First-principles data

r2SCAN+rVV10 run on NbOF3 [Aem2] finished: elastic modulus c44 = 26.9 GPa, elastic modulus c55 = 106 GPa, elastic modulus c66 = 29.0 GPa
DFT-r2SCAN run on Ti6PtGa5 [Immm] finished: elastic modulus c11 = 190 GPa, elastic modulus c12 = 110 GPa, elastic modulus c13 = 98.4 GPa, elastic modulus c22 = 202 GPa, elastic modulus c23 = 100 GPa, elastic modulus c33 = 193 GPa
DFT-r2SCAN run on NaGd(SO4)2 [P21/m] finished: elastic modulus c44 = 18.9 GPa, elastic modulus c55 = 31.2 GPa, elastic modulus c66 = 17.9 GPa, elastic modulus c15 = 1.7 GPa, elastic modulus c25 = 10.7 GPa, elastic modulus c35 = 6.5 GPa
DFT-r2SCAN run on Hf2Co12P7 [P-6] finished: elastic modulus c11 = 403 GPa, elastic modulus c12 = 164 GPa, elastic modulus c13 = 155 GPa, elastic modulus c33 = 372 GPa, elastic modulus c44 = 123 GPa
DFT-r2SCAN run on Zr6Pt2P [P-62m] finished: elastic modulus c11 = 179 GPa, elastic modulus c12 = 151 GPa, elastic modulus c13 = 119 GPa, elastic modulus c33 = 175 GPa, elastic modulus c44 = 45.4 GPa
DFT-r2SCAN run on Mg6GaSn5 [P2/m] finished: elastic modulus c44 = 7.0 GPa, elastic modulus c55 = 23.5 GPa, elastic modulus c66 = 7.9 GPa, elastic modulus c15 = 8.7 GPa, elastic modulus c25 = -4.2 GPa, elastic modulus c35 = 1.7 GPa
r2SCAN+rVV10 run on Ga3Te3I [Pnma] finished: elastic modulus c44 = 10.6 GPa, elastic modulus c55 = 11.1 GPa, elastic modulus c66 = 10.7 GPa
DFT-r2SCAN run on ZnSc2(SeO3)4 [Pc] finished: elastic modulus c46 = -4.3 GPa
DFT-r2SCAN run on Mg6PdO8 (magnesium palladium oxide) [Fm-3m] finished: elastic modulus c11 = 276 GPa, elastic modulus c12 = 83.2 GPa, elastic modulus c44 = 115 GPa
DFT-r2SCAN run on YIr6Ge3Si [P-6m2] finished: elastic modulus c11 = 389 GPa, elastic modulus c12 = 172 GPa, elastic modulus c13 = 173 GPa, elastic modulus c33 = 358 GPa, elastic modulus c44 = 105 GPa
DFT-r2SCAN run on Tb2FeSi2 (terbium iron silicide) [C2/m] finished: elastic modulus c11 = 158 GPa, elastic modulus c12 = 62.1 GPa, elastic modulus c13 = 41.0 GPa, elastic modulus c22 = 182 GPa, elastic modulus c23 = 51.0 GPa, elastic modulus c33 = 189 GPa
r2SCAN+rVV10 run on C8H10N14O4 [P-1] finished: elastic modulus c24 = 0.3 GPa, elastic modulus c25 = -0.1 GPa, elastic modulus c26 = -1.1 GPa, elastic modulus c34 = -11.7 GPa, elastic modulus c35 = -6.4 GPa, elastic modulus c36 = 0.2 GPa
DFT-r2SCAN run on YAuO2 (yttrium gold oxide) [R-3m] finished: elastic modulus c11 = 180 GPa, elastic modulus c12 = 67.1 GPa, elastic modulus c13 = 97.2 GPa, elastic modulus c33 = 289 GPa, elastic modulus c44 = 7.9 GPa, elastic modulus c14 = 1.0 GPa
r2SCAN+rVV10 run on CaLaAgSe3 (calcium lanthanum silver selenide) [Cmcm] finished: elastic modulus c11 = 102 GPa, elastic modulus c12 = 34.1 GPa, elastic modulus c13 = 25.1 GPa, elastic modulus c22 = 74.6 GPa, elastic modulus c23 = 31.7 GPa, elastic modulus c33 = 76.3 GPa
DFT-r2SCAN run on Ba6Nb2O11 [P1] finished: elastic modulus c44 = 41.0 GPa, elastic modulus c55 = 37.0 GPa, elastic modulus c66 = 33.5 GPa, elastic modulus c14 = 0.0 GPa, elastic modulus c15 = -0.9 GPa, elastic modulus c16 = 4.3 GPa
DFT-r2SCAN run on ScRhSb (scandium rhodium antimonide) [F-43m] finished: elastic modulus c11 = 195 GPa, elastic modulus c12 = 86.5 GPa, elastic modulus c44 = 44.8 GPa
DFT-r2SCAN run on W2C (tungsten carbide) [Pnnm] finished: elastic modulus c11 = 561 GPa, elastic modulus c12 = 278 GPa, elastic modulus c13 = 267 GPa, elastic modulus c22 = 569 GPa, elastic modulus c23 = 203 GPa, elastic modulus c33 = 549 GPa
DFT-r2SCAN run on LaMo2O7F [P2/c] finished: elastic modulus c46 = -0.4 GPa
r2SCAN+rVV10 run on C8H11N4NaO8 [P-1] finished: elastic modulus c44 = 25.4 GPa, elastic modulus c55 = 3.0 GPa, elastic modulus c66 = 4.5 GPa, elastic modulus c14 = 1.9 GPa, elastic modulus c15 = -0.1 GPa, elastic modulus c16 = 1.0 GPa
DFT-r2SCAN run on Sr2Ir4GeAs3 [P-4m2] finished: elastic modulus c11 = 206 GPa, elastic modulus c12 = 104 GPa, elastic modulus c13 = 107 GPa, elastic modulus c33 = 226 GPa, elastic modulus c44 = 67.3 GPa, elastic modulus c66 = 56.0 GPa
DFT-r2SCAN run on intermetallic Fe2CoAl8 [C2/m] finished: elastic modulus c44 = 80.5 GPa, elastic modulus c55 = 60.9 GPa, elastic modulus c66 = 56.8 GPa, elastic modulus c15 = -6.0 GPa, elastic modulus c25 = -20.5 GPa, elastic modulus c35 = 13.8 GPa
r2SCAN+U run on Ca2FeTaO6 (calcium iron tantalum oxide) [P21/m] finished: elastic modulus c44 = 110 GPa, elastic modulus c55 = 82.4 GPa, elastic modulus c66 = 96.2 GPa, elastic modulus c15 = 1.0 GPa, elastic modulus c25 = -3.7 GPa, elastic modulus c35 = 4.4 GPa
DFT-r2SCAN run on Ti4NbN (titanium niobium nitride) [C2/c] finished: elastic modulus c11 = 238 GPa, elastic modulus c12 = 88.2 GPa, elastic modulus c13 = 100 GPa, elastic modulus c22 = 222 GPa, elastic modulus c23 = 135 GPa, elastic modulus c33 = 240 GPa
DFT-r2SCAN run on Ti4GeAs7 [Pm] finished: elastic modulus c11 = 223 GPa, elastic modulus c12 = 65.6 GPa, elastic modulus c13 = 66.0 GPa, elastic modulus c22 = 225 GPa, elastic modulus c23 = 61.2 GPa, elastic modulus c33 = 229 GPa